First-principles data

CCSD(T)//PBE0-D3(BJ) gives the gas-phase reaction TeCl2 + NH3 → TeCl(NH2) + HCl (remark: not checked against measurements; the saddle lies below the separated products; the barrier from the reactants' complex may be much higher) a one-step activation enthalpy at 298 K relative to the separated reactants of 17.7 kJ mol⁻¹.